Crystal; Space group; Method; B0 [GPa]
CsCdSb; P63/mmc; GGA-PBEsol; 23
In2Al2AsBi3; P3m1; GGA-PBEsol; 43
HfSc2Au; P4/mmm; PET-OMat-S (machine-learned potential); 82
AlInGa4P4Sb2; P1; PET-OMAD-S (machine-learned potential); 65
Ga2BAlN3As; Pm; MACE-MPA-0 (machine-learned potential); 120
PtAuIn2; P-3m1; GGA-PBEsol; 109
Mg3GaN; Pm-3m; r²SCAN; 82
CsClF6; R-3; GGA-PBEsol; 10
Ru2AlNi; Pmm2; MACE-MPA-0 (machine-learned potential); 190
Zn2SnSiSbP3; P1; PET-MAD-S 1.6 (machine-learned potential); 66
K4Pd2TeSe3; Cm; GGA-PBEsol; 28
Mg2Sc2Ag3Zn; P-4m2; PET-OMat-S (machine-learned potential); 71